Simulation summary

When RuOF on Ru(0001) is calculated with rev-vdW-DF2 (remark: this method missed its lab check), the adsorption energy ΔE_ads (exothermic negative) is -4.97 eV and the formation energy relative to Ru(s), HF(g), H2O(g) and H2(g) is 0.42 eV. When RuO4 on am-SiO2 with a surface Si-CH3 concentration of 4.1×10¹⁴ cm⁻² (0.69 intact molecules per nm²) is calculated with CCSD(T)-corrected RPA+rSE//r2SCAN+rVV10 (remark: not checked against measurements; one small patch, and a learned potential made the glass; at best metastable, as a reacted form is lower in r2SCAN+rVV10), the adsorbate binding energy Eb (more negative = stronger binding) is -0.54 eV.